Calculations on a Ga atom (bonded to 5 O at 1.84 to 2.11 Å; 6.9 Å into the amorphous InGaZnO4 from the interface) in a stack of HfO₂ on InGaZnO₄ (both amorphous) with HSE06 hybrid DFT (remark: one small model of the interface) yield an IAO-derived net atomic charge q(Ga) in the ground state of 1.06 e.

Calculations on a Ga atom (bonded to 5 O at 1.83 to 2.11 Å; 2.2 Å from the defect's centre; 2.5 Å into the amorphous InGa3Zn2O8 from the interface) at an O vacancy (charge +2; 2.5 Å into the amorphous InGa3Zn2O8 from the interface) in a stack of amorphous HfO2 on amorphous InGa3Zn2O8 with HSE06 hybrid DFT (remark: one small model of the interface; includes a wider rearrangement of the stack) yield an IAO-derived net atomic charge q(Ga) in the ground state of 1.03 e.

With HSE06 hybrid DFT, we obtain for a Ga atom (bonded to 1 H at 1.61 Å and 3 N at 1.95 to 1.97 Å; 0.6 Å into the GaN from the interface at the Ga face (0001) of GaN) in a stack of Si₃N₄ on polar GaN surfaces (remark: one small model of the interface) an IAO-derived net atomic charge q(Ga) in the ground state of 0.71 e.

With HSE06 hybrid DFT, we obtain for a Ga atom (bonded to 3 O at 1.85 to 1.98 Å and 1 Zn at 2.48 Å; 5.2 Å from the defect's centre; 1.1 Å into the amorphous In3GaZn2O8 from the interface) at an O vacancy with added H (charge +1; 0.4 Å into the amorphous HfO2 from the interface) in a stack of HfO₂ on In₃GaZn₂O₈ (both amorphous) (remark: one small model of the interface; atoms move off their sites; the passivant doesn't stay bonded at the defect) an IAO-derived net atomic charge q(Ga) in the ground state of 0.31 e.

Calculations on a Ga atom (bonded to 4 N at 1.92 to 1.99 Å; 1.3 Å into the GaN from the interface at the N face (000-1) of GaN) in a stack of SiO₂ on polar GaN surfaces with HSE06 hybrid DFT (remark: one small model of the interface) yield an IAO-derived net atomic charge q(Ga) in the ground state of 0.86 e.

Calculations on a Ga atom (bonded to 3 N at 1.87 Å; 2.2 Å from the defect's centre; 1.3 Å into the GaN from the interface at the Ga face (0001) of GaN) at an O vacancy (charge +2; 0.8 Å into the amorphous Al2O3 from the interface at the Ga face (0001) of GaN) in a stack of Al₂O₃ film on the GaN(0001) substrate with HSE06 hybrid DFT (remark: one small model of the interface; the glass has partly ordered; includes a wider rearrangement of the stack) yield an IAO-derived net atomic charge q(Ga) in the ground state of 0.95 e.

With HSE06 hybrid DFT, we obtain for a Ga atom (bonded to 2 N at 1.84 to 1.85 Å and 1 O at 1.92 Å; 1.9 Å from the defect's centre; 1.5 Å into the Al0.25Ga0.75N from the interface at the Ga face (0001) of Al0.25Ga0.75N) at an N vacancy (charge +3; 1.5 Å into the Al0.25Ga0.75N from the interface at the Ga face (0001) of Al0.25Ga0.75N) in a stack of Al2O3 on Al0.25Ga0.75N(0001) (remark: one small model of the interface; the glass has partly ordered; includes a wider rearrangement of the stack; atoms move off their sites) an IAO-derived net atomic charge q(Ga) in the ground state of 0.98 e.

Calculations on a Ga atom (bonded to 4 O at 1.77 to 2.08 Å; 5.0 Å from the defect's centre; 0.1 Å into the β-Ga2O3 from the interface) at an O vacancy with added H (charge +3; 4.6 Å into the β-Ga2O3 from the interface) in a stack of Al₂O₃ (amorphous) on Ga₂O₃(-201) (β phase) with HSE06 hybrid DFT (remark: one small model of the interface; the glass has partly ordered; includes a wider rearrangement of the stack; atoms move off their sites; the passivant doesn't stay bonded at the defect) yield an IAO-derived net atomic charge q(Ga) in the ground state of 1.17 e.

With HSE06 hybrid DFT, we obtain for a Ga atom (bonded to 4 O at 1.81 to 1.92 Å; 3.4 Å into the amorphous InGaZnO4 from the interface) in a stack of Al₂O₃ on InGaZnO₄ (both amorphous) (remark: one small model of the interface) an IAO-derived net atomic charge q(Ga) in the ground state of 1.06 e.

With HSE06 hybrid DFT, we obtain for a Ga atom (bonded to 4 O at 1.82 to 1.86 Å; 4.6 Å into the β-Ga2O3 from the interface) in a stack of SiO₂ (amorphous) on Ga₂O₃(001) (β phase) (remark: one small model of the interface) an IAO-derived net atomic charge q(Ga) in the ground state of 1.14 e.